formula; space group; method; VRH shear modulus G [GPa]; VRH Young's modulus [GPa]
Cd6S3Se2Te; Cm; Stillinger-Weber (force field); 32.68; 81.83